Calculated properties

We ran DFT-HSE06 on Ge substituting for Ga in NbPt9Ga2 (P4/mmm) (1 in 4) and found that its substitutional energy is 0.89 eV.
When the (100) surface plane of YRh2As2 (yttrium rhodium arsenide) (P4/nmm) (film 8.3 angstroms in thickness) is calculated with DFT-r2SCAN, the DOS within ~0.2 eV of EF is 0.492 states/eV per atom.